Q: What does r²SCAN give for near-interface oxygen vacancy in a-La2O3/a-HfO2 (1.3 Å from interface 1 in a-HfO2, coordinated by 3 Hf and 1 La) (remark: one site in one model; a metastable level in HSE06; the glass itself may hold the carrier; the same calculation in HSE06 missed its lab check)?
A: The (0/-1) charge transition level above the VBM of amorphous La2O3 is 3.47 eV.

Q: What does TASK give for defect complex of an oxygen vacancy and an added hydrogen atom near the a-La2O3/a-SiO2 heterointerface (2.4 Å from interface 1 on the amorphous La2O3 side) (remark: one site in one model; the glass itself may hold the carrier; includes a wider rearrangement of the stack; the same calculation in HSE06 missed its lab check)?
A: The (0/-1) charge transition level above the VBM of amorphous La2O3 is 4.17 eV.